| compound | symmetry | system | functional | remark | result |
|---|---|---|---|---|---|
| GaRuZr | #74 | - | PET-OMat-S (machine-learned potential) | - | compression modulus 148 GPa |
| tetragonal strontium carbide | #139 | -4.5% biaxial strain in the (001) plane | GGA-PBEsol | - | energy difference ΔE with respect to the unstrained lattice 34.26 meV atom⁻¹; average of the two in-plane principal stresses (tension taken as positive) -7.230 GPa |
| cobalt monoboride | #62 | +1.5% biaxial strain in the (010) plane | PBEsol+DMFT | - | largest screened d-shell local moment in the paramagnetic phase 0.040 μ_B; largest unscreened (instantaneous) d-shell local moment 1.412 μ_B; mass enhancement factor 1.302 |
| Mo2WNbTa2 | #65 | - | LDA+SOC | - | electronic DOS in a window of about ±0.2 eV centered on the Fermi energy 0.608 states/eV per atom |
| TiGeO4 | #51 | 2 + 2 superlattice | rigid-ion Morse (force field) | - | V/N 10.8 Å3/atom |
| MoWTaAg | #47 | - | HSE | - | transverse sound velocity vt of the polycrystalline aggregate 2.042 km/s; Debye characteristic temperature from elastic data 269.8 K |
| beta-Ga2Se3 | Cc | +1.6% biaxial strain in the (001) plane | r²SCAN | - | maximum first-shell bond length around gallium 2.484 angstrom; out-of-plane strain normal to (001) -0.487 % |
| NbPdGeSi | Pmn21 | - | PET-OMat-S (machine-learned potential) | - | formation energy per atom -0.31 eV atom⁻¹ |
| CdAu2SiSe2Te2 | #5 | - | GGA-PBEsol | doubtful | ε(0) 19.1 |
| SrAgBr6 | P-1 | - | rev-vdW-DF2 | - | electronic DOS in a window of about ±0.4 eV centered on the Fermi energy 0.328 states/eV per atom |
| NbWC2 | #160 | - | GGA-PBEsol | - | lowest zone-centre optic mode frequency (negative when imaginary) 166.4 1/cm |
| Au7Fe | #225 | - | BEEF-vdW | not the ground state; without LO-TO splitting | maximum zone-center phonon frequency (no LO-TO splitting) 141 1/cm |